Computed values

Within PBEsol, substitutional Ga on the Hg site (site 2 of 2) in CuHg₃S₄ (space group Pmm2, orthorhombic) (8.33% Ga substitution) (remark: doubtful: the average over energy may be far from the value at the Fermi level itself, and can even change the other way) is found to have a D(E) averaged from about 0.4 eV below to about 0.4 eV above EF of 0.314 states/eV per atom. Au₂BiSn (space group P6̄m2, hexagonal) was studied in AM05, where its D(E) averaged from about 0.4 eV below to about 0.4 eV above EF equals 0.409 states/eV per atom. Sc substituting for Hf in HfNbAlC (space group P-3m1) (25% Sc) was studied in PBE, where its D(E) averaged from about 0.4 eV below to about 0.4 eV above EF equals 0.408 states/eV per atom. Within vdW-DF, substitutional Ta on the Mo site in Mo₃CP₂ (space group R32, rhombohedral) (16.7% Ta substitution) is found to have a D(E) averaged from about 0.4 eV below to about 0.4 eV above EF of 0.384 states/eV per atom. Within MS2, a neutral Th vacancy in ThSc3As4 (space group Pm-3m) (32-atom cell) is found to have a D(E) averaged from about 0.4 eV below to about 0.4 eV above EF of 0.217 states/eV per atom. Within PBEsol, substitutional B on the C site in Hf₂TiCN₂ (space group P3m1, trigonal) (1-in-4 replacement) is found to have a D(E) averaged from about 0.4 eV below to about 0.4 eV above EF of 0.281 states/eV per atom. R8 Ge was studied in LDA, where its D(E) averaged from about 0.4 eV below to about 0.4 eV above EF equals 0.153 states/eV per atom. Si substituting for P (site 1 of 2) in Nb4AsP3 (space group C2) (8.33% Si) was studied in PBEsol (remark: doubtful: the average over energy may be far from the value at the Fermi level itself, and can even change the other way), where its D(E) averaged from about 0.4 eV below to about 0.4 eV above EF equals 0.300 states/eV per atom.